Compound  Symmetry  Case  Theory  Surface formation energy [J m⁻²]
PdV2O6  P42/mnm  (100) surface  r²SCAN+U+rVV10  0.91